Simulation summary

Within r2SCAN, tetragonal calcium gallium tin germanide (Ca4Ga8SnGe3) (space group I4/mmm) is found to have a volume of 20.6 Å³/atom.
Within r2SCAN, monoclinic Sc2V2As3PO16 (space group Cm) (remark: doubtful) is found to have a hole mass (harmonic mean over directions) of 3.803 m_e.